First-principles data

When an ordered monolayer of the amine C18H39N (R-NH2 → RNH2*, R = octadecyl) on bare rutile TiO2(110) (2.61 molecules per nm², 1 per cell) is calculated with BEEF-vdW on rev-vdW-DF2 geometries (remark: this kind of calculation missed its lab check; sensitive to the slab's thickness; such changes were mostly too negative), the change in work function on coating (the step in the vacuum level, with no band bending) is -1.82 eV.